Simulation summary

- Pb3Sn2Se2Te3 (space group R3m): BLYP (remark: doubtful: it includes the strain energy of another functional's geometry) formation energy -0.46 eV/atom
- LaPt3Ga4 (space group P4/mmm): DFT-HSE06 lowest optical phonon at the zone centre (negative if imaginary) 52.06 cm⁻¹
- Al$_{2}$O$_{3}$ (space group C2/m): DFT-PBEsol lowest optical phonon at the zone centre (negative if imaginary) 63.76 cm⁻¹, mean electronic relative permittivity 3.278, long-wavelength refractive index (mean over directions) 1.810; vs measured: Al2O3 (phase not stated): electronic permittivity 3.1 (square of refractive index), refractive index 1.75 (293 K)
- Bi$_{2}$Sr$_{2}$Ba (space group P$\bar{3}$m1): PBEsol+D3 (remark: doubtful: it relaxed to a cell whose proportions differ from the given one's by over 8%) formation energy -1.01 eV/atom